Compound	Symmetry	System	Functional	Remark	Result
HfSiO4	I4_1/amd, tetragonal	B_{Si}–V_{O} pair, charge 0, spin 1/2, about Cs symmetry, nucleus: Hf with 7 O at 2.10 to 2.26 Å, with the most spin	r2SCAN on HSE06 geometries	-	net spin on the atom (in its Voronoi cell) 0.332 electrons
gas-phase dissociative ionization e⁻ + V(vinyl)4 → V(vinyl)3⁺ (rearranged) + C2H3 + 2 e⁻	-	-	ωB97M-V//ωB97X-D3(BJ)	not checked against measurements	thermochemical threshold energy at 0 K 8.70 eV
a-InGaO (In:Ga = 1:5)	-	O atom (bonded to 3 Ga; 2.84 Å from the defect) (the higher in coupling of 2 such) at an O vacancy with two H 3.9 and 4.1 Å away (charge 0; as two H on metals; the missing O was bonded to 3 Ga; the metals nearest to the vacant site are Ga at 2.1 Å, Ga at 2.1 Å, Ga at 2.8 Å, Ga at 2.9 Å and Ga at 2.9 Å)	HSE06 on r2SCAN geometries	such values missed their lab check; a learned potential made the glass; includes a lasting rearrangement of the glass	quadrupole coupling C_Q of ¹⁷O 5.06 MHz
w-InN	-	Pd_{i} center	r²SCAN	-	Bader charge of the Pd atom (defect charge +1) 0.03 e
clean Si-Co-Si trilayer-terminated CoSi2(111)	-	I atom (bonded to Si and Co of the surface; one of 2 alike) of reacted SiI4 (split into I2Si (on Co and Si) and 2 × I (on Co and Si)), θ = 0.91 nm⁻²	r2SCAN ΔSCF on r2SCAN+rVV10 geometries	its lab check passed, but had no case like this; other products may be lower	core-level I 3d5/2 binding energy (from the Fermi level, calibrated to one measured line) 619.51 eV
amorphous In-Ga-Zn-O (In:Ga:Zn = 1:1:2)	-	O atom (neighbours Zn at 1.96 Å (which has 4 O), Zn at 2.04 Å (4 O), In at 2.15 Å (6 O), In at 2.15 Å (5 O)), pristine structure from quench run 6, 1 eV line broadening, absolute energy scale set by the measured peak of ZnO	r2SCAN with half a core hole	such values missed their lab check; a learned potential made the glass	onset of the O K-edge absorption (where the cross-section reaches 0.25 Mb) 531.36 eV; centroid of the O K-edge absorption (over 528 to 548 eV) 538.86 eV; peak energy of the O K-edge absorption (1st of 5 peaks) 532.8 eV; peak energy of the O K-edge absorption (2nd of 5 peaks) 538.3 eV; peak energy of the O K-edge absorption (3rd of 5 peaks) 541.2 eV; peak energy of the O K-edge absorption (4th of 5 peaks) 543.3 eV
BiSbTe3	P2/m	Ge on Bi's site, an ordered alloy	r2SCAN+rVV10 with HSE06 band edges + a hydrogenic model with r2SCAN's band mass	an unsure finite-size correction; spin-orbit coupling matters here, and is left out; this method missed its lab check	transition level above valence band (0/-1) 0.00 eV; transition level below conduction band (0/-1) 0.60 eV
Ir(111) (clean)	-	band of the bend of CH bonded to two C and Ir (mixed with the C-C stretch of CH bonded to two C and Ir; the 2nd highest in wavenumber of 5 such; 2 modes per cell) at the reacting site before the step C5H5* + H* → CpH (earlier: CpH dissociates at a bond to H), 1.0 nm² surface cell	GGA-PBEsol	such values missed their lab check in r2SCAN+rVV10	harmonic wavenumber (intensity-weighted mean) 1225 cm-1
a-InZnO (In:Zn = 1:2)	-	O atom (bonded to 1 In and 2 Zn; to 2 In and 2 Zn without the defect; 2.53 Å from the defect) at an O vacancy with two H 4.3 Å away (charge 0; as two H on metals; the missing O was bonded to 4 In; the metals nearest to the vacant site are In at 2.2 Å, In at 2.7 Å, In at 2.7 Å, In at 2.9 Å and Zn at 3.0 Å)	LAK on r2SCAN geometries	such values missed their lab check; a learned potential made the glass; includes a lasting rearrangement of the glass; the sign means little, as η is near 1	quadrupole coupling C_Q of ¹⁷O 4.09 MHz
BP	F-43m	Ge on P's site at the B core of the 30° Shockley partial, Burgers vector 1/6⟨112⟩, line along ⟨110⟩, glide plane (111), core structure: glide set, with its core atoms paired along the line, one defect per 12.8 Å of line	HSE06 on r2SCAN geometries	not checked against measurements; includes the potential of a charged line, which depends on the cell	transition level above the bulk valence band (+1/0, at the core) 0.19 eV; transition level above the bulk valence band (0/-1, at the core) 0.57 eV
aqueous cleavage of the Si-O bond of Si(OH)3-OSi(CH3)3 (a cluster model of a silylated oxide or low-k film) by water	-	extra explicit H2O: 3, medium: pure water, mechanism: associative	ωB97M-V/SMD//B3LYP-D4	this method missed its lab check	electronic energy of the reactant complex relative to the separated reactants -44.7 kJ/mol; electronic energy of the first transition state relative to the separated reactants (Si-O forms and 2 H transfers) 33.3 kJ/mol; electronic energy of the first intermediate relative to the separated reactants (adduct) 28.4 kJ/mol; electronic energy of the second transition state relative to the separated reactants (H transfer) 31.7 kJ/mol; electronic energy of the second intermediate relative to the separated reactants (adduct) 13.3 kJ/mol; electronic energy of the third transition state relative to the separated reactants (Si-O breaks) 14.9 kJ/mol
wurtzite GaN alloyed with Mg and Mo at 37.5% and 12.5% of the cation sites, respectively	-	zero external stress, random alloy modelled by one Ga24Mg18Mo6N48 SQS, no domain walls	HSE	not checked against measurements	elastic constant C11 242 GPa; elastic constant C12 104 GPa; elastic constant C13 79 GPa; elastic constant C33 185 GPa; elastic constant C44 67 GPa
Al2O3 on Si(001)	-	O atom (bonded to 2 Al at 1.72 to 1.76 Å with an angle of 139°; 3.2 Å from the defect's centre; 1.9 Å into the amorphous Al2O3 from the interface) at a Si dangling bond (backed by three Si) with P in place of the Si (charge 0; 0.7 Å into the Si from the interface) in a stack	HSE	one small model of the interface	intrinsic-atomic-orbital (IAO) charge of O (ground state) -0.94 e
(001)-oriented monoclinic ZrO2 after surface hydroxylation (7.5 × 10¹⁴ OH/cm² in bridging sites)	-	C atom (in C6H16HfN2; bonded to 2 H, N and C; one of 2 alike) of the adsorbed product of the step O-H* + O-Hf(NEtMe)3* → (O)2Hf(NEtMe)2* + HNEtMe (earlier: Hf(NEtMe)4 binds at O-H and loses NEtMe as HNEtMe), θ = 0.93 nm⁻²	PBEsol ΔSCF on r2SCAN+rVV10 geometries	its lab check passed, but had no case like this; the product may have lower forms	core-level C 1s binding energy (from the vacuum level of the adsorbate-free surface, calibrated to one measured line) 290.31 eV
HF/H3PO4 etching of the Si–O bond of Si(OH)2–O in the cyclic cluster Si(OH)2O(SiH2O)2 modelling strained SiO2, in aqueous solution	-	associative reaction path, 1 M etchant as a preformed complex, 3 added explicit waters	LC-ωPBE-D3(BJ)/SMD//B3LYP-D4	this method missed its lab check; the change with temperature is unreliable	log10 of the Eyring rate per bond in s⁻¹ (80 °C, 1 mol/L of preassociated etchant) 3.4; log10 of the Eyring rate per bond in s⁻¹ (160 °C, 1 mol/L of preassociated etchant) 3.2
N on Si's site near the interface of pseudomorphic Si0.75Ge0.25 on Si(001)	-	d_int = 0.3 Å in Si0.75Ge0.25 (interface #1), 1NN shell: 1 Ge, 3 Si	r²SCAN	one site in one model; the same calculation in HSE06 missed its lab check	effective correlation energy U (charge 0) 0.52 eV